DFT results

stack of monoclinic HfO2(001) on amorphous SiO2, interface number 1; DFT-HSE06 (remark: one small model of the interface; this method missed its lab check); valence band offset (VBM of monoclinic HfO2 less that of amorphous SiO2): 0.54 eV; conduction band offset (CBM of amorphous SiO2 less that of monoclinic HfO2): 1.25 eV
the fourth transition state in the aqueous cleavage of the Si-N bond of Si(CH3)(NH2)2-NHSiH3 (a cluster model of SiCN) by water (helped by H3PO4), 3 further explicit waters, etchant at 1 mol/L, associative path; at this point: Si-N breaks; ωB97M-V/SMD//B3LYP-D4; Wiberg bond index of the Si–N bond to the leaving group: 0.10; IAO atomic charge at the Si centre: 1.75 e; leaving-nitrogen IAO charge: -1.02 e
a-InGaZnO (In:Ga:Zn = 3:1:1) with one O atom replaced by N, original O-site coordination: 1 Ga + 3 In at 2.00, 2.19, 2.32 and 2.34 Å, respectively; DFT-HSE06 (remark: a learned potential made the glass; not checked against measurements, and a related check on crystals missed; a single hole may be bound too weakly; one site in one model); U_eff: -0.21 eV
CaCu4Al8 [I4/mmm], r2SCAN structure; DFT-HSE06; average carrier speed at the Fermi level: 9.13 ×10⁵ m/s
α-cristobalite SiO₂(101) slab terminated by 4.9 single Si–OH groups per nm² of surface, etch step (*O)SiF3 + CF4(g) → *OCF3 + SiF4(g) (CF4 breaking the last Si-O back bond; once the site has reacted with 2 HF), 1.63 nm² supercell; r2SCAN+rVV10 (remark: so low a frequency is only rough); lower-bound value of the transition structure's imaginary frequency: 150 cm⁻¹
indium gallium zinc oxide [P2/m, no. 10], fluorine–fluorine defect pair (Fᵢ–Fᵢ), Ga and Zn ordered in rows, charge -1, spin 1/2, about Cs symmetry, nucleus: Zn with 6 O at 2.00 to 2.29 Å, 2.24 Å from the atom with the most spin; PBEsol on HSE06 geometries (remark: this charge is never the stable one; the sign means little, as η is near 1); ⁶⁷Zn electric quadrupole coupling e²qQ/h: -10.7 MHz
a free-standing (001) film of 6 cation layers cut from tetragonal (P42/nmc) HfO2, indexed on a 3.6 × 3.6 × 5.2 Å cell, with 2 × (O replaced by 2 F) on each face per 25 Å² cell; r2SCAN+rVV10 (remark: not checked against measurements; it may have no barrier to the lower form; only metastable); E_surf (mean of both faces, relative to the crystal and free HF and H2O at 0 K): -0.8 J m-2; E_form referenced to monoclinic P21/c bulk and free molecular HF and H₂O at 0 K: -97.0 meV per cation; ΔE per O → 2 F exchange vs. the bare slab (HF in, H₂O out, negative if favorable): -2.082 eV; ΔE above the lowest-energy configuration found for the same film: 121 meV per cation; size of the vacuum-level shift from one face to the other: 0.00 eV; IP − IP_bare (each from the bulk valence band edge and averaged over both faces): 0.40 eV
reaction cyclo[C(CH(CH3)2)CHCH2C(CH3)CHCH]* → cymene* + H* on Ru(0001), cymene: p-cymene; optB88-vdW//rev-vdW-DF2 (remark: the same calculation in rev-vdW-DF2 missed its lab check); intrinsic activation energy of the surface step, from the adsorbed reactant: 0.48 eV
indium(III) antimonide [F4̄3m, no. 216], silicon replacing indium at the intrinsic stacking fault on the (111) plane, charge state +1, relative to its bulk site on the lower-energy side of the polar fault; HSE06 on r2SCAN geometries (VASP) (remark: not checked against measurements; the reference site may not be converged; uncertain by about 0.005 eV from the potential step across the fault); site energy ΔE in a hexagonal (h) stacking environment, 0.5 Å from the centre of the planar defect towards the cation-terminated face: 0.010 eV; relative defect energy ΔE at a hexagonal (h) site 3.3 Å from the fault mid-plane towards the anion-polar face: 0.030 eV; site energy at 4.3 Å from the fault center toward the cation face (cubic stacking): 0.000 eV
non-crystalline Ga-Zn oxide of metal composition Ga:Zn = 2:1, O atom (bonded to 1 Ga and 3 Zn; 3.97 Å from the defect) at interstitial H (charge -1; as a hydroxyl; nearest metals Zn at 2.4 Å, Zn at 2.5 Å, Zn at 2.6 Å, Zn at 2.8 Å and Ga at 2.8 Å); LAK on r2SCAN geometries (remark: such values missed their lab check; a learned potential made the glass; metals trap two of the electrons, and in HSE06 such forms are almost never as stable as charge +1; includes a lasting rearrangement of the glass); NQCC C_Q for ¹⁷O: 1.66 MHz
Mg2 Ni3 P1 [R3̄m, no. 166], single-crystalline, (0001) top surface, I ∥ [112̄0], specularity parameter p = 0 at all surfaces; r2SCAN + a Boltzmann size-effect model (remark: not checked against measurements; its bulk resistivity comes from a calculation that missed its lab check); film resistivity ρ at t = 5 nm, T = 295 K: 45.1 uOhm cm; film resistivity ρ at t = 10 nm, T = 295 K: 35.2 uOhm cm; film resistivity ρ at t = 20 nm, T = 295 K: 30.0 uOhm cm
clean TiN(100), bis(ethylbenzene)molybdenum adsorbed on a full inhibitor layer of acetic acid (bound by AcOH → C2H3O2* + ½ H2; 5.6 per nm²), 1.78 nm² surface unit cell; optB88-vdW//r2SCAN+rVV10 (remark: not checked against measurements); molecular adsorption energy (negative if bound): -0.74 eV
carrollite (copper cobalt sulfide), geometry optimized at the r²SCAN level; HSE06 + Boltzmann transport with a constant relaxation time (remark: the same calculation in r2SCAN missed its lab check on Hall coefficients for a constant mean free path); ordinary Hall coefficient for ωcτ ≪ 1 at 295 K (RH < 0 for electrons): 8.03 ×10⁻¹⁰ m³/C
zincblende aluminium phosphide [F4̄3m, no. 216], fluorine interstitial; DFT-r2SCAN; dNN(F–Al) at q = +1: 1.77 Å
B6 Nb5 [Cmmm, no. 65]; r2SCAN+rVV10//rev-vdW-DF2 (remark: not checked against measurements); ΔfH at T = 298 K within the harmonic approximation: -0.868 eV per atom
interstitial H in a non-crystalline In-Ga-Zn mixed oxide (In:Ga:Zn = 2:2:1 by moles of metal), sample #5, 168 atoms; DFT-r2SCAN (remark: a learned potential made the glass; not checked against measurements); E_mean over all O sites − E_min (lowest found), charge state +1: 0.97 eV; root-mean-square deviation of the site energy from its mean over all O sites, q = +1: 0.43 eV